Calculated properties

Within transition-state theory on optB88-vdW//r2SCAN+rVV10, the reaction [C4H9S]* + Ru(EtCp)2 → EtCp* + [C4H9S]Ru(EtCp) (Ru(EtCp)2 = bis(ethylcyclopentadienyl)ruthenium) at a full inhibitor layer of butanethiol (bound by BuSH → C4H9S* + ½ H2; 5.0 per nm²) on (110) face of molybdenum with a half monolayer of atomic oxygen adsorbed in threefold hollow positions (2×1 periodicity) (10 Pa gas pressure, 1.82 nm² cell) (remark: not checked against measurements; no saddle was found; the products lie above the transition state; with estimated vibrations) is found to have a log10 of the reactive sticking probability at 250 °C of -30.9.